Simulation summary

* InGaAl2P4 [P3m1, #156]: DFT-r2SCAN softest optical mode frequency at q = 0 (negative if unstable) 56.86 cm-1, Tr(κL)/3 at 300 K 38.50 W/(m·K), lattice contribution to the thermal conductivity normal to the c axis at 300 K 46.31 W/(m·K), c-axis phonon thermal conductivity κph at T = 300 K 22.88 W/(m·K), average lattice thermal conductivity of the isotopically pure crystal at 300 K 39.06 W/(m·K)
* B2AsN [P-4m2], +1.5% biaxial strain in the (001) plane, other dimensions held: GFN1-xTB (tight binding) (remark: without LO-TO splitting) ω_max(Γ) 834 cm-1